First-principles data

1. orthorhombic TiCaO3 [Pnma, No. 62], put: acceptor, on: cation, density: 19, kelvin: 700, level: hse06-edges, depth: 0.05: py-sc-fermi, on r2SCAN's energies with HSE06's band edges (remark: with a chosen level of 0.05 eV) log10 valence-band hole density (cm⁻³, T = 700 K) 13.1, EF − EV at 700 K 1.15 eV
2. chalcopyrite SnMgP2, put: Na, on: Mg, density: 19, kelvin: 700, level: hse06-edges: py-sc-fermi, on r2SCAN's energies with HSE06's band edges log10 valence-band hole density (cm⁻³, T = 700 K) 10.9, EF − EV at 700 K 1.24 eV